First-principles data

Na2LaScTe4 in P2/m by mBEEF → volume 32 Å³ per atom
HfRuGa2 in Cmcm, No. 63 by r2SCAN+rVV10 → density of states within about 0.2 eV of the Fermi level 0.652 states/eV per atom
MgHg2ZnTe4 in Pmm2, No. 25 by AM05 → formation energy -0.4 eV per atom
Sr2GaSiAs in P21/m, No. 11 by WC (remark: doubtful: it includes the strain energy of another functional's geometry) → formation energy -0.6 eV per atom